{"compound": "rhombohedral MgCdHg3Te5", "space_group": "R3m", "method": "r²SCAN+rVV10", "remark": "doubtful: it includes the strain energy of another functional's geometry", "energy of formation [eV/atom]": -0.39}
{"compound": "CoPtW2P4", "space_group": "P-3m1", "method": "OFR2", "energy of formation [eV/atom]": -0.44}
{"compound": "tetragonal FePtPdNi5", "space_group": "P4/mmm", "method": "DFT-PBEsol", "energy of formation [eV/atom]": -0.03}
{"compound": "K3Br2ClF6", "space_group": "C2/m", "method": "PET-MAD-S 1.6 (machine-learned potential)", "energy of formation [eV/atom]": -1.91}
{"compound": "triclinic SnPbCl2I2", "space_group": "P-1", "method": "rVV10", "remark": "doubtful: it relaxed to a cell whose proportions differ from the given one's by over 8%", "energy of formation [eV/atom]": -1.10}
{"compound": "tetragonal Cr4Zn", "space_group": "I4/m", "method": "RPA@r²SCAN", "energy of formation [eV/atom]": 0.14}
{"compound": "trigonal HfSnTe4", "space_group": "P3m1", "method": "rVV10", "energy of formation [eV/atom]": -0.40}
{"compound": "monoclinic ScNbO4", "space_group": "C2/m", "method": "vdW-DF-cx", "remark": "doubtful: it includes the strain energy of another functional's geometry", "energy of formation [eV/atom]": -3.28}
{"compound": "tetragonal GaAl2P2As", "space_group": "I-4m2", "method": "PET-MAD-S 1.6 (machine-learned potential)", "energy of formation [eV/atom]": -0.62}
{"compound": "rhombohedral In3Al2N2As3", "space_group": "R3m", "method": "SevenNet-l3i5 (machine-learned potential)", "energy of formation [eV/atom]": -0.09}
{"compound": "tetragonal Ti4IrCu3", "space_group": "P4mm", "method": "LAK", "remark": "doubtful: it includes the strain energy of another functional's geometry", "energy of formation [eV/atom]": -0.27}
{"compound": "In3BP4", "space_group": "Amm2", "method": "DFT-PBEsol", "energy of formation [eV/atom]": 0.02}